monoclinic ZrO2 (P21/c), Ru on Zr's site / r2SCAN with HSE06 band edges (remark: further charges may be stable) / transition level ε(4+/3+) measured from the VBM: 0.05 eV / transition level ε(4+/3+) measured down from the CBM: 5.16 eV / transition level ε(3+/2+) measured from the VBM: 0.36 eV / transition level ε(3+/2+) measured down from the CBM: 4.85 eV / transition level ε(-/2-) measured from the VBM: 3.93 eV / transition level ε(-/2-) measured down from the CBM: 1.27 eV
Cl6PtRb2 (Fm-3m), H at an interstitial site / DD-RSH-CAM / transition level ε(+/0) measured from the VBM: 2.70 eV / transition level ε(+/0) measured down from the CBM: 2.18 eV / transition level ε(0/-) measured from the VBM: 3.89 eV / transition level ε(0/-) measured down from the CBM: 0.99 eV
B2MgO5Sr (P21/c), B vacancy, Wyckoff position 4e at (0.18, 0.09, 0.43) / HSE / transition level ε(2+/+) measured from the VBM: 0.23 eV / transition level ε(2+/+) measured down from the CBM: 6.40 eV / transition level ε(+/0) measured from the VBM: 1.82 eV / transition level ε(+/0) measured down from the CBM: 4.80 eV / transition level ε(0/-) measured from the VBM: 2.68 eV / transition level ε(0/-) measured down from the CBM: 3.95 eV
anatase (O2Ti), Mg-on-Ti substitution / r²SCAN (remark: the host may rearrange around Mg_Ti(+2); the host may rearrange around Mg_Ti(+1)) / transition level ε(2+/+) measured from the VBM: -0.06 eV